a free-standing ZrO2 slab (parent phase: polar orthorhombic Pca21, orientation: (100), cation layers: 6) (c is the polar axis, 1×2 cell, bare, 1 Ba substituting Zr plus 1 missing O per 51 Å² cell, in the film's middle layers) was studied in r2SCAN+rVV10 (remark: not checked against measurements), where its mean CN_eff(Ba) equals 7.0, its average nearest-neighbor bond length of Ba equals 2.610 angstrom, its average Bader charge of Ba equals 1.53 e, its minimum distance between Ba and the oxygen vacancy equals 1.63 angstrom and its mean change in the vectors of bonds distant from the dopant sites equals 0.07 angstrom.